DFT results

h-boron nitride, substitutional Zr on the B site by DD-RSH-CAM (remark: this method missed its lab check on levels) => zero-phonon transition energy for hole capture by the q = 0 defect 4.41 eV, structural relaxation energy after a defect of charge 0 captures a hole 0.75 eV, average phonon energy ⟨ħω⟩ for hole trapping at a defect of charge 0 110 meV, lower bound on the Huang–Rhys factor S for hole capture in charge state 0 6.8, classical barrier for nonradiative hole capture in charge state 0 4.50 eV, photoluminescence peak energy for radiative recombination of a valence-band hole with the defect in charge state 0 3.67 eV
rhombohedral barium titanium oxide [R3m], substitutional Cu on the Ti site by DD-RSH-CAM (remark: this method missed its lab check on levels) => ZPL of the conduction-band-to-defect transition (initial charge state -1) 4.33 eV, reorganization energy for electron capture by the q = -1 defect 1.33 eV, ⟨ħω⟩ (e⁻ capture, initial q = -1) 76 meV, lower limit on the Huang–Rhys factor for electron capture by a center of charge -1 17.5, classical barrier for electron capture by multiphonon emission at a center of charge -1 1.70 eV, vertical emission energy for radiative electron capture by the -1 state 3.00 eV
hafnium orthosilicate (HfSiO$_{4}$) [I4$_{1}$/amd], substitutional Nb on the Hf site by DFT-HSE06 (remark: this method missed its lab check on levels) => zero-phonon transition energy for hole capture by the q = 0 defect 3.81 eV, structural relaxation energy after a defect of charge 0 captures a hole 0.89 eV, average phonon energy ⟨ħω⟩ for hole trapping at a defect of charge 0 96 meV, lower bound on the Huang–Rhys factor S for hole capture in charge state 0 9.3, classical barrier for nonradiative hole capture in charge state 0 2.40 eV, photoluminescence peak energy for radiative recombination of a valence-band hole with the defect in charge state 0 2.92 eV
monoclinic hafnium dioxide [P2$_{1}$/c], substitutional Cr on the Hf site by DD-RSH-CAM (remark: this method missed its lab check on levels) => zero-phonon transition energy for hole capture by the q = -2 defect 5.08 eV, structural relaxation energy after a defect of charge -2 captures a hole 2.28 eV, average phonon energy ⟨ħω⟩ for hole trapping at a defect of charge -2 49 meV, lower bound on the Huang–Rhys factor S for hole capture in charge state -2 46.6, classical barrier for nonradiative hole capture in charge state -2 0.86 eV, photoluminescence peak energy for radiative recombination of a valence-band hole with the defect in charge state -2 2.81 eV
zinc-blende GaP [F-43m], interstitial Ru by r²SCAN with HSE06 band edges (remark: a lower state may be missing) => ZPL of the conduction-band-to-defect transition (initial charge state +1) 1.33 eV, reorganization energy for electron capture by the q = +1 defect 0.20 eV, ⟨ħω⟩ (e⁻ capture, initial q = +1) 28 meV, lower limit on the Huang–Rhys factor for electron capture by a center of charge +1 7.2, classical barrier for electron capture by multiphonon emission at a center of charge +1 1.61 eV, photoluminescence linewidth at 300 K for recombination of a conduction-band electron with the defect in charge state +1 0.25 eV
beta-gallia [C2/m], substitutional Ir on the Ga site, 4i Wyckoff site, 6 O neighbours, mean distance 2.00 Å by DFT-HSE06 => zero-phonon transition energy for hole capture by the q = 0 defect 2.31 eV, structural relaxation energy after a defect of charge 0 captures a hole 0.73 eV, average phonon energy ⟨ħω⟩ for hole trapping at a defect of charge 0 79 meV, lower bound on the Huang–Rhys factor S for hole capture in charge state 0 9.3, classical barrier for nonradiative hole capture in charge state 0 0.86 eV, photoluminescence peak energy for radiative recombination of a valence-band hole with the defect in charge state 0 1.58 eV
zinc-blende ZnSe [F-43m], Sn on Se's site by DD-RSH-CAM => ZPL of the conduction-band-to-defect transition (initial charge state +1) 1.74 eV, reorganization energy for electron capture by the q = +1 defect 0.54 eV, ⟨ħω⟩ (e⁻ capture, initial q = +1) 20 meV, lower limit on the Huang–Rhys factor for electron capture by a center of charge +1 27.0, classical barrier for electron capture by multiphonon emission at a center of charge +1 0.65 eV, vertical emission energy for radiative electron capture by the +1 state 1.19 eV
beta-silicon nitride, substitutional Au on the Si site by DD-RSH-CAM => ZPL of the conduction-band-to-defect transition (initial charge state -1) 4.01 eV, reorganization energy for electron capture by the q = -1 defect 0.72 eV, ⟨ħω⟩ (e⁻ capture, initial q = -1) 97 meV, classical barrier for electron capture by multiphonon emission at a center of charge -1 3.75 eV, vertical emission energy for radiative electron capture by the -1 state 3.29 eV, photoluminescence linewidth at 300 K for recombination of a conduction-band electron with the defect in charge state -1 0.64 eV